Task: estimate the rev-vdW-DF2 result for SiCl3OCH(CH3)2_ad → SiCl2OCH(CH3)2_ad + Cl_ad on TiSi2(021) (C49 phase, Si termination, axes b > c > a) (remark: the saddle is mainly another motion than the bond's breaking).
Answer: breaking Si-Cl bond distance at the TS 2.09 Å, magnitude of the TS imaginary frequency with the slab atoms held fixed 99 cm⁻¹, net Bader charge on the adsorbate in the activated complex -0.28 e and zero-point energy correction to the forward activation energy -0.02 eV

Task: estimate the rev-vdW-DF2 result for *SiCl2F → *SiClF + *Cl on NiSi2(111) (Si-terminated).
Answer: breaking Si-Cl bond distance at the TS 2.29 Å, magnitude of the TS imaginary frequency with the slab atoms held fixed 73 cm⁻¹, net Bader charge on the adsorbate in the activated complex -0.26 e and zero-point energy correction to the forward activation energy -0.02 eV

Q: What does rev-vdW-DF2 give for the reaction SiCl2* → SiCl* + Cl* on Ni/Si-terminated NiSi(111) precovered with 3.5 Cl per nm² (1.16 nm² cell) (remark: the saddle has no imaginary mode on a rigid slab; the surface itself rearranges; the layer rearranges into a higher form than its reference, and a lower one may exist)?
A: The breaking Si-Cl bond distance at the TS is 3.37 Å, the net Bader charge on the adsorbate in the activated complex is -0.39 e and the zero-point energy correction to the forward activation energy is -0.01 eV.